B-Ta2O5 (C2/c, no. 15), In on the Ta site, 1-in-8 replacement by PET-OMat-S (machine-learned potential) => substitution energy 8.61 eV
ScAl5N6 (P3m1), Ge substituting for Al (site 1 of 5), 1 in 20 by r2SCAN+D3(BJ) (remark: doubtful: it includes the strain energy of another functional's geometry) => substitution energy 4.18 eV
orpiment (As2S3), Te on the S site (site 1 of 3), 1-in-24 replacement by r2SCAN+D3(BJ) => substitution energy 0.47 eV
tetragonal AgAuZr2 (I4/mmm, no. 139), Pt on the Au site, 1-in-8 replacement by DFT-LDA (remark: doubtful: it includes the strain energy of another functional's geometry) => substitution energy -0.67 eV
δ3-MoN, Cr on the Mo site (site 1 of 2), 1-in-16 replacement by DFT (r2SCAN) => substitution energy 0.24 eV
monoclinic BiIn2SbTe4 (P2/m, no. 10), I on the Te site (next to 2 Bi, 3 In and 1 Sb), 1-in-16 replacement by DFT (r2SCAN) (remark: doubtful: the cells may differ in a second way, such as a distortion that only some of them made, so their differences needn't come from the stated change) => substitution energy 0.21 eV
triclinic Al5Ag4 (P-1, no. 2), Pd on the Ag site (site 1 of 2), 1-in-16 replacement by hybrid DFT (HSE06) (remark: doubtful: it includes the strain energy of another functional's geometry) => substitution energy -1.78 eV
YV6Sn6 (P6/mmm), Ga substituting for Sn (6-fold site), 1 in 18 by DFT-LDA (remark: doubtful: it includes the strain energy of another functional's geometry) => substitution energy -0.14 eV